compound & system & theory & remark & result \\
\hline
TiO$_2$ anatase & (112)-oriented film under +2% biaxial strain, space group C2/c & r2SCAN+rVV10 & not checked against measurements & mean bond length of Ti 1.954 Å; shortest bond of Ti 1.936 Å; effective coordination number of Ti 6; largest displacement of Ti from its ideal site 0.04 Å; largest displacement of O from its ideal site 0.04 Å \\
TiO$_2$ in the rutile structure with Mg on 1 of the Ti sites and F on 2 of the O sites in 16 formula units & most stable configuration found, cell and ions fully relaxed, C2/m symmetry & r2SCAN+rVV10 & not checked against measurements & mean bond length of Ti 1.947 Å; shortest bond of Ti 1.828 Å; effective coordination number of Ti 5.8; largest displacement of Ti from its ideal site 0.17 Å; mean bond length of Mg 2.013 Å; shortest bond of Mg 2.007 Å \\
rutile TiO2 & (110) film strained 50% of the way to the lattice of WO2, space group Imma & r2SCAN+rVV10 & not checked against measurements & mean bond length of Ti 1.939 Å; shortest bond of Ti 1.849 Å; effective coordination number of Ti 5.7; largest displacement of Ti from its ideal site 0.16 Å; largest displacement of O from its ideal site 0.01 Å \\
rutile TiO2 with 1 C for Ti in 8 formula units & stress-free, space group Cm & r2SCAN+rVV10 & not checked against measurements & mean bond length of Ti 1.919 Å; shortest bond of Ti 1.770 Å; effective coordination number of Ti 5.2; largest displacement of Ti from its ideal site 0.20 Å; mean bond length of C 1.293 Å; shortest bond of C 1.293 Å \\